{"compound": "(Mg, Ge)-codoped GaN (10^17.2 and 10^16.75 cm⁻³, respectively) grown at 700 °C, an anion share of 1 and a hydrogen partial pressure of 10^0 bar", "method": "r2SCAN", "remark": "hydrogen from H2 or its compound with the anion, whichever gives it the lower chemical potential", "Fermi level at 300 K [eV]": 0.230, "acceptor ionisation energy [eV]": 0.218}
{"compound": "GeO2, doped with 10^15 cm⁻³ Ga, grown at 1300 °C with anion share 1 and 10^0 bar of hydrogen, annealed at 1100 °C", "method": "r2SCAN", "remark": "hydrogen from H2 or its compound with the anion, whichever gives it the lower chemical potential", "Fermi level at 300 K [eV]": 0.275, "acceptor ionisation energy [eV]": 0.112, "base-10 logarithm of the equilibrium solubility in cm⁻³": 20.78, "solute supersaturation Δμ [eV]": -2.80}